Computed values

[HSE06] phosphorus jump along the Si(II)–O–Si(II) bridge at the interface between Si(001) and SiO2 (model A, across 10, Si–O–Si bond angle 139°): formation energy relative to the atom in crystalline Si = 2.49 eV